Simulation summary

Compound & Symmetry & System & Functional & Remark & Result \\
\hline
gas-phase ion-pair formation e⁻ + SnEt2Cl2 → SnEt2Cl⁺ + Cl⁻ + e⁻ & - & - & ωB97M-V//ωB97X-D3(BJ) & not checked against measurements & thermodynamic threshold (T = 0 K) 7.25 eV \\
a-In–Ga–Zn–O with cation ratio In:Ga:Zn = 3:1:2 & - & Zn atom (bonded to 4 O; 3.16 Å from the defect) at interstitial H (charge +1; as a hydroxyl; nearest metals Zn at 2.4 Å, In at 2.5 Å, Ga at 2.6 Å, Ga at 2.9 Å and In at 2.9 Å) & r2SCAN & such values missed their lab check; a learned potential made the glass; includes a lasting rearrangement of the glass & ⁶⁷Zn quadrupole coupling C_Q (eQV_zz/h) -20.2 MHz; asymmetry parameter of the nuclear quadrupole interaction 0.74 \\
hexagonal Ru & P6$_{3}$/mmc & unsupported 0.7-nm-thick nanosheet with (10$\bar{1}$0) faces, made, 6 atomic layers thick, both surfaces Ru-terminated and cut 0.78 Å above the subsurface layer, top surface covered by an ordered Cl overlayer of 8.7 atoms nm⁻² & r2SCAN & magnetic here, unlike the bulk, perhaps spuriously & relaxed d_1,2 (top layer = 1) 0.825 Å; relaxed d_2,3 (top layer = 1) 1.544 Å; relaxed d_3,4 (top layer = 1) 0.731 Å \\
second activated complex formed when an aqueous OH⁻ ion cleaves the silicon–oxygen bond of the SiO$_{2}$ model compound Si(OH)$_{2}$F-OSi(OH)$_{3}$ & - & 1 further explicit water, etchant at 1 mol/L, associative path; at this point: Si-O breaks & B3LYP-D4/C-PCM & - & Si–O_LG distance (LG: leaving group) 2.322 Å; magnitude of the imaginary frequency ν‡ 141 1/cm \\
wurtzite AlN & - & carbon incorporated on the aluminum sublattice, charge +2, spin 1/2, about Cs symmetry, nucleus: N with 4 Al at 1.87 to 1.91 Å, 2.89 Å from the atom with the most spin, mean of 2 alike & r²SCAN on HSE06 geometries & in a test radical the isotropic part was over 25% off the all-electron value & isotropic part of the nitrogen-14 hyperfine tensor 4.44 MHz; ¹⁴N dipolar HFCC A$_{dip}$ (A∥ = A$_{iso}$ + 2A_dip) 2.58 MHz \\
gaseous NiF(dmap)⁺ & - & cation of: (1-dimethylamino-2-propoxo)fluoronickel & ωB97M-V//ωB97X-D3(BJ) & - & spin degeneracy of the electronic ground state 2 \\
Si(100) 2×1 with both atoms of every dimer bearing one H & - & etch step H(g) → H (on the site's own Si), with the surface's Ge-Si (the named bond) parted (the first reaction of H• near the Si-Ge back bond of (*Ge)(*Si)(*SiH)SiH; Ge in place of one of the site's Si neighbours), surface unit cell of 1.18 nm² & r²SCAN+rVV10 & - & new silicon–hydrogen bond length in the product 1.50 Å \\
Zn on W's site in free-standing monolayer 2H-WSe2 & - & - & HSE06 & not checked against measurements & neutral defect formation energy referenced to hcp Zn and bcc W 4.39 eV \\
amorphous HfO2 with 6.7 OH per nm² & - & surface O atom (bonded to O and 3 Hf; 4.6 Å below the adsorbate-free surface's top heavy atom; one of 2 alike) beside reacted ClF3 (split into ClF (with no bond to the surface) and 2 × F (on Hf)), coverage 0.84 per nm² & r²SCAN on r²SCAN+rVV10 geometries & one small patch, and a learned potential made the glass; other products may be lower & Bader atomic charge q(O) in the electronic ground state -0.68 e; CLS_max − CLS_min for O 1s over like atoms (initial state) 0.35 eV \\
gas-phase reaction GeCl2(PMe3) → GeCl2 + PMe3 & - & - & CCSD(T)//PBE0-D3(BJ) & not checked against measurements & bond-breaking enthalpy at 298 K 102.6 kJ mol⁻¹ \\
amorphous SiO2 with 1.4 free OH per nm² & - & ligand transfer O* + PCl3 → O-PCl2* + Cl*, which hands Cl to a top Si atom (originally bonded to 4 O), 1.45 nm² cell & r²SCAN+rVV10 & one patch of a glass that a learned potential made; the site is in a strained three-membered ring; the surface is metastable, as it has a lower form & new chlorine–silicon bond length in the product 2.07 Å; new phosphorus–oxygen bond length in the product 1.62 Å \\
non-crystalline SiBCN with 8 atom % H (represented by Si$_{28}$B$_{24}$N$_{54}$C$_{8}$H$_{10}$) & - & reaction B-C + H2 → B-H + H-C of one molecule with one B-C bond, one representative reaction site, r(B–C) = 1.55 Å, first shell of attacked B: 2 N + 1 C, of leaving C: 2 B + 2 Si, at 99°, 111° and 118° from the C–B bond & r²SCAN+rVV10 & this method missed its lab check on reaction energies; the glass is a bond-switching model; this glass's gap and easiest reactions may be those of defects & Gibbs free energy of reaction at 25 °C with each gas at 1 bar 1.70 eV; Gibbs free energy of reaction at 400 °C with each gas at 1 bar 2.20 eV; Gibbs free energy of reaction at 900 °C with each gas at 1 bar 2.88 eV \\
single interstitial Be atom in a-SiO$_{2}$ & - & q = 0, ensemble mean over amorphous models, lowest-energy site in each & r2SCAN & a learned potential made the glass & q$_{Bader}$(Be) 1.75 e; total magnetisation 0 μB \\
monoclinic ZrO$_{2}$($\bar{1}$11) hydroxylated to 4.5 bridged OH groups/nm² & - & surface Zr atom (bonded to 6 O, and to O of the adsorbate; 1.6 Å below the adsorbate-free surface's top heavy atom) beside reacted tBuCOOH (split into C5H9O2 (on Zr) and H (on O)), θ = 0.75 nm⁻² & PBEsol ΔSCF on r²SCAN+rVV10 geometries & its lab check passed, but had no case like this; its calibration, in a metal, may not carry over; other products may be lower; less sure for a transition metal in a compound & Zr 3d5/2 binding energy (referenced to the vacuum level of the adsorbate-free surface, calibrated to one measured line) 185.76 eV \\
gaseous SO2Br2⁺ & - & doublet, cation of: dibromodioxosulfur & ωB97X-D3(BJ) & - & zero-point vibrational energy (ZPVE) 0.306 eV; lowest harmonic vibrational frequency 166 1/cm; ω$_{max}$ (harmonic) 1553 1/cm \\
layered hexagonal AlN (layers constrained to be planar) with 16.7% of the cations replaced by La atoms that fill adjacent basal planes one after another & - & supercell of Al$_{40}$La$_{8}$N$_{48}$, σ$_{ij}$ = 0 for all components & HSE06 on r²SCAN+rVV10 geometries & not checked against measurements & E − E$_{wz}$ 373.3 meV per formula unit \\